Computed values

crystal	symmetry	case	theory	remark	energy of Mn²⁺'s emission from r2SCAN+U [eV]
CaZnSiO₄	Pnma	ion: Mn2+	r²SCAN+U, scaled to measurement	-	1.86
ZnBeSc(PO₄)F₄	I4̄m2	-	r²SCAN+U, scaled to measurement	-	2.50
MgScO(BO₃)	Pnma	-	r²SCAN+U, scaled to measurement	-	1.77
corundum-type Mg₄Ta₂O₉	-	-	r²SCAN+U, scaled to measurement	-	1.68
Ca₂MgSc₂HfO₈	P2₁/c	ion: Mn2+	r²SCAN+U, scaled to measurement	relaxed in a mixed state, so perhaps too high	1.89
Sr₂ZnTaO₅F	Pc	ion: Mn2+	r²SCAN+U, scaled to measurement	-	1.61
Sr3La(CN2)2F5	Cm	-	r²SCAN+U, scaled to measurement	-	2.02
orthorhombic ZnGeN₂	-	-	r²SCAN+U, scaled to measurement	-	2.20
CaSiTeO₆	P6̄c2	-	r²SCAN+U, scaled to measurement	-	2.20
CaZrTeO₆	P312	-	r²SCAN+U, scaled to measurement	-	2.45
Tl₂Zn₃F₈	C2/m	-	r²SCAN+U, scaled to measurement	-	2.01
MgZn₄S₅	Pmn2₁	ion: Mn2+	r²SCAN+U, scaled to measurement	-	1.73